Computed values

r²SCAN+rVV10 predicts that a surface O atom (bonded to 3 Zr, and to Si of the adsorbate; 1.1 Å below the adsorbate-free surface's top heavy atom) beside intact adsorbed SiH2(NHtBu)2 on monoclinic ZrO2(-111) hydroxylated to 4.5 bridged OH groups/nm² (surface concentration Γ = 0.75 nm⁻²) (remark: a bond of the surface opens) has a shortest bond length O-Zr of 2.18 Å, a longest bond length O-Zr of 2.46 Å and a bond length O-Si (to the adsorbate) of 1.71 Å.